- SrAgAs [#194]: r²SCAN+rVV10 elastic shear modulus 37 GPa, E-modulus 92 GPa
- Na2MgS2 [#72]: HSE06 enthalpy of formation -1.33 eV/atom
- YMnBO5 [#2]: r²SCAN+U calculated minimum vertical gap between the valence and conduction bands 2.21 eV
- Bi2RuO7 [#15]: r²SCAN+rVV10 crystal density 6.54 g/cm³, energy above the convex hull of competing phases 177 meV/atom, cohesive energy (E_coh) 4.11 eV/atom
- Mo3CoP4 [#194]: r²SCAN+rVV10 enthalpy of formation -0.68 eV/atom
- Si8C3F22 [#5]: rev-vdW-DF2 crystal density 2.19 g/cm³, energy above the convex hull of competing phases 69 meV/atom
- TaFeRuSi [F-43m]: r2SCAN elastic shear modulus 77 GPa, E-modulus 210 GPa
- NaAsN2 [#122]: r2SCAN crystal density 4.18 g/cm³, energy above the convex hull of competing phases 161 meV/atom, cohesive energy (E_coh) 3.49 eV/atom
- NiSb3O6 [P-1]: r²SCAN+U+rVV10 highest magnetic moment on any atom 1.70 Bohr magnetons, μ0M 0.00 T, E(lowest non-FM order) − E(FM) -10 meV per magnetic atom
- Cr2(CO3)3 [P-3c1]: r²SCAN+U+rVV10 atomic volume 9.7 A^3/atom
- AgGeSiTe4 [C2/m]: r²SCAN+rVV10 enthalpy of formation -0.04 eV/atom
- AgFeSeO4 [#74]: r²SCAN+U+rVV10 highest magnetic moment on any atom 3.92 Bohr magnetons, μ0M 0.00 T, E(lowest non-FM order) − E(FM) -25 meV per magnetic atom
- Co2SiPN4 [#82]: r2SCAN incompressibility 220 GPa
- Ag3Cd2Al3O8 [#81]: r2SCAN crystal density 5.84 g/cm³, energy above the convex hull of competing phases 112 meV/atom, cohesive energy (E_coh) 4.60 eV/atom
- Ca2LuY2Co5C5 [#131]: r²SCAN+DMFT at 600 K with a fixed double counting percentage of magnetic-ion-derived states at the poorer edge of the DMFT gap Eg, reported as 0 if Eg is zero or set by a wide band 0.00 %
- HgBeO2 [#4]: r²SCAN+rVV10 calculated minimum vertical gap between the valence and conduction bands 1.70 eV